{"compound": "CaLiH3", "space_group": "R-3c, #167", "method": "r²SCAN", "density [g/cm³]": 1.71, "energy above competing phases [meV/atom]": 24, "cohesive energy [eV/atom]": 2.70}
{"compound": "WSe2 doped to 10^19.6 cm⁻³ with niobium, grown at 900 °C in 10^−3.5 bar of hydrogen with the anion chemical potential a fraction 0.3 of the way from the anion-poor to the anion-rich limit, and subsequently annealed at 425 °C", "method": "HSE06 defect energies with mass action", "log10 of the holes per cm³": 18.76, "log10 of the solubility per cm³": 20.89, "supersaturation [eV]": -0.745}
{"compound": "ε-tantalum nitride(10-11)", "space_group": "P-62m, #189", "experiment": "TaN (phase not stated): work function = 4.3 eV (film, approximate, gate metal)", "method": "r2SCAN+rVV10", "work function [eV]": 4.10}
{"compound": "Ir2Zn2B", "space_group": "Amm2", "method": "r²SCAN", "energy of formation [eV per atom]": -0.21}
{"compound": "InPtSc", "space_group": "P-62m, #189", "method": "r²SCAN", "net moment [μB per atom]": 0.00}
{"compound": "WTi3C4", "space_group": "Pm-3m, #221", "method": "r²SCAN", "net moment [μB per atom]": 0.00}
{"compound": "NiMoSi", "space_group": "Pnma, #62", "method": "r²SCAN", "net moment [μB per atom]": 0.00}
{"compound": "Pa2Ba2O7", "space_group": "Fd-3m, #227", "method": "r²SCAN", "energy of formation [eV per atom]": -3.65}
{"compound": "Co2BeO4", "space_group": "P63mc, #186", "method": "r²SCAN", "bulk modulus [GPa]": 249}
{"compound": "scandium oxyiodide(100)", "space_group": "C2/m, #12", "method": "r2SCAN+rVV10", "semilocal ionisation energy [eV]": 5.94, "semilocal electron affinity [eV]": 3.64}
{"compound": "Sn2PaO4Cl", "space_group": "P4/mmm, #123", "method": "r²SCAN", "net moment [μB per atom]": 0.00}
{"compound": "P-doped ZnTe (10^19.3 cm⁻³) grown at 1000 °C with an anion share of 0.4", "method": "VASP (PBEsol with hybrid band edges)", "log10 of the holes per cm³": 19.29, "acceptor level [eV]": 0.0447, "log10 of the compensating charge per cm³": 17.5, "supersaturation [eV]": 0.0347}